Calculated properties

[RPBE] Σ61 (954)[-111] symmetric tilt grain boundary in fcc Al (remark: not checked against measurements): work of separation = 1.27 J/m2
[RPBE] Σ41 (540)[001] symmetric tilt grain boundary in fcc Ir (remark: not checked against measurements; the work of separation may be too high; may not be converged): work of separation = 3.95 J/m2
[RPBE] [1-100](11-23) STGB of hcp Os (remark: not checked against measurements; the work of separation may be too high; may not be converged): work of separation = 5.22 J/m2
[r²SCAN] Σ7 (111) twist grain boundary in fcc Rh (remark: not checked against measurements): work of separation = 3.86 J/m2